First-principles data

crystal & system & method & remark & result \\
\hline
wurtzite AlN with Zn on 16.7% of the cation sites and Si on 16.7% of the cation sites & (0001) film at +2% biaxial strain, one quasi-random Al32Zn8Si8N48 cell, uniform polarization reversal through the layered hexagonal structure & r2SCAN+rVV10 & not checked against measurements & activation barrier for ferroelectric switching 381.9 meV per formula unit; energy difference between the reversed and initial states at fixed dopant positions -0.1 meV per formula unit; half the switched polarization along c 129.5 μC/cm² \\
polar orthorhombic (Pca21) Hf0.25Zr0.75O2 with Sc on 12.5% of the cation sites and compensating vacancies on 3.12% of the O sites & stress-free, one quasi-random Zr21Hf7Sc4O62 cell, uniform polarization reversal through the tetragonal structure & r2SCAN+rVV10 & not checked against measurements; probably an upper bound & activation barrier for ferroelectric switching 14.9 meV per formula unit \\
Lu-substituted polar orthorhombic HfO$_2$ with Lu on 6.25% of cation sites and 1.56% of the O sites vacant to compensate it & (111) film with ε$_{xx}$ = ε$_{yy}$ = +2% in the film plane, one Hf$_{30}$Lu$_2$O$_{63}$ SQS supercell, homogeneous reversal via space group Pbcm, O atoms traversing the cation planes & HSE06 on r2SCAN+rVV10 geometries & not checked against measurements & activation barrier for ferroelectric switching 205.4 meV per formula unit \\
polar orthorhombic (Pca21) ZrO2 with S on 1.56% of the anion sites & stress-free, Zr32O63S cell, lowest unconstrained path found for polarization reversal in 32 formula units & HSE06 on r2SCAN+rVV10 geometries & not checked against measurements; its saddle is one of uniform reversal & activation barrier for ferroelectric switching 42.1 meV per formula unit \\
polar orthorhombic (Pca21) ZrO2 with Lu on 6.25% of the cation sites and compensating vacancies on 1.56% of the O sites & (001) film at -2% biaxial strain, one quasi-random Zr30Lu2O63 cell, uniform polarization reversal with the polar and spacer layers swapping roles & HSE06 on r2SCAN+rVV10 geometries & not checked against measurements & activation barrier for ferroelectric switching 35.6 meV per formula unit \\
polar orthorhombic (Pca21) ZrO2 with uncompensated vacancies on 3.12% of the O sites & (001) film at 0% biaxial strain, Zr32O62 cell, uniform polarization reversal with the polar and spacer layers swapping roles & r²SCAN & not checked against measurements & activation barrier for ferroelectric switching 43.5 meV per formula unit; energy difference between the reversed and initial states at fixed dopant positions 14.1 meV per formula unit; half the switched polarization along c 52.6 μC/cm² \\
La-substituted polar orthorhombic Hf$_{0.25}$Zr$_{0.75}$O$_2$ with La on 12.5% of cation sites and 3.12% of the O sites vacant to compensate it & zero stress, one Zr$_{21}$Hf$_7$La$_4$O$_{62}$ SQS supercell, coherent switching, oxygen moving across the cation planes, Pbcm pathway & HSE06 on r2SCAN+rVV10 geometries & not checked against measurements; the polar phase is strongly distorted; includes an atom's hop to another site & activation barrier for ferroelectric switching 197.8 meV per formula unit \\
polar orthorhombic (Pca21) ZrO2 with Y on 9.38% of the cation sites and V on 9.38% of the cation sites & stress-free, one quasi-random Zr26Y3V3O64 cell, uniform polarization reversal with oxygen crossing the cation planes, through Pbcm & r2SCAN+rVV10 & not checked against measurements; the polar phase is strongly distorted & activation barrier for ferroelectric switching 98.4 meV per formula unit; energy difference between the reversed and initial states at fixed dopant positions 10.3 meV per formula unit; half the switched polarization along c 81.9 μC/cm² \\